First-principles data

Calculations on an O atom (bonded to 2 Ga and 1 Zn; 2.96 Å from the defect) at interstitial H (charge +1; as a hydroxyl; nearest metals Zn at 2.3 Å, Ga at 2.4 Å, Zn at 2.8 Å, Zn at 2.9 Å and Zn at 3.1 Å) in InGaZnO4 in a low-density amorphous state at 5.53 g/cm³ with r2SCAN (remark: such values missed their lab check; a learned potential made the glass) yield a ¹⁷O QCC (C_Q) of 5.67 MHz and a ηQ of 0.54.